Calculated properties

## reaction Ru(CH3)Cp(CO)2* → Ru(CH2)Cp(CO)2* + H* on Ru(0001) precovered with 6.3 CH3 per nm², supercell area of 1.59 nm²
harmonic transition-state theory on r2SCAN+rVV10//rev-vdW-DF2 results
remark: the same calculation in rev-vdW-DF2 missed its lab check on clean surfaces' barriers; the layer rearranges into a higher form than its reference, and a lower one may exist; the barrier may be too high, as the path starts above the reactants' lowest state; the search may have missed a lower arrangement of the layer; may be too fast, as any rise to the separated fragments isn't counted
log10(k_1/s⁻¹), forward step, T = 200 °C: 6.6
log10(k_1/s⁻¹), forward step, T = 300 °C: 7.7
log10(k_1/s⁻¹), forward step, T = 400 °C: 8.5

## reaction Al(CH3CH(CH2)CH3)(dmap)* → Al(dmap)* + CH3CH(CH2)CH3* on Al/Cu-terminated θ-CuAl2(101), dmap: 1-dimethylamino-2-propoxide
harmonic transition-state theory on rev-vdW-DF2 results
remark: this method missed its lab check on barriers
log10(k_1/s⁻¹), forward step, T = 200 °C: 3.2
log10(k_1/s⁻¹), forward step, T = 300 °C: 4.9
log10(k_1/s⁻¹), forward step, T = 400 °C: 6.1
log10 k_b (s⁻¹ per site, unit coverages) at 300 °C: 5.4

## *CH3CH → *CH3C + *H on NiAl(100) (Al-terminated)
harmonic transition-state theory on rev-vdW-DF2 results
remark: this method missed its lab check on barriers
log10(k_1/s⁻¹), forward step, T = 200 °C: 0.2
log10(k_1/s⁻¹), forward step, T = 300 °C: 2.6
log10(k_1/s⁻¹), forward step, T = 400 °C: 4.2
log10 k_b (s⁻¹ per site, unit coverages) at 300 °C: 1.3

## decomposition of adsorbed SiCl2OCH(CH3)2 to adsorbed CH3CH(CH3)O and adsorbed SiCl2 on Si/Ti-terminated Ti5Si3(0001)
harmonic transition-state theory on rev-vdW-DF2 results
remark: this method missed its lab check on barriers; the program warned about an electronic state; the barrier may be too low, as DFT didn't follow the whole path
log10(k_1/s⁻¹), forward step, T = 200 °C: 3.4
log10(k_1/s⁻¹), forward step, T = 300 °C: 5.2
log10(k_1/s⁻¹), forward step, T = 400 °C: 6.4
log10 k_b (s⁻¹ per site, unit coverages) at 300 °C: -5.5